First-principles data

According to HSE06 hybrid DFT, CaFe2O4-type SrSc2O4 has a calculated minimum direct energy gap of 5.15 eV.
At the r2SCAN meta-GGA level, ordered Ra2BaHf2.5Ti0.5O9 (space group C2/m, monoclinic) shows a shear modulus of elasticity of 108 GPa and a modulus of elasticity in tension of 268 GPa.
At the r2SCAN meta-GGA level, Li2LuYFe2H12 (space group P3m1, trigonal) shows a D_calc of 4.65 g/cm³, a ΔE vs. competing phases of 38 meV atom⁻¹ and a cohesive energy of 3.21 eV per atom.
At the r2SCAN meta-GGA level, the (1 1 0) Li2PtSi surface (space group F-43m, cubic) shows an electron work function of 3.80 eV.